compound	system	theory	remark	result
orthorhombic (Pca2_1) ZrO2(001) ferroelectric capacitor with W(110) electrodes at zero bias	8 cation planes thick, bcc W strained to fit the film, abrupt single-domain model, polarization counted from cubic fluorite, with 1 O added for each outermost cation at its top interface, polarized away from the top interface	TASK on r2SCAN+rVV10 geometries	not checked against measurements	shift of the top interface's electron barrier from the stoichiometric interface's 0.44 eV
diamond cubic Si	Ga_{Si}-Ga_{Si}, spin state with total moment 1 μB for defect charge -1 and 0 μB for defect charge -2	HISS	the pair isn't bound at some charges; such values missed their lab check	vertical photoionization energy (electron release from charge -2) 0.55 eV; vertical emission energy if radiative (hole capture at charge -2) 0.87 eV; vertical photoionization energy (hole release from charge -1) 1.38 eV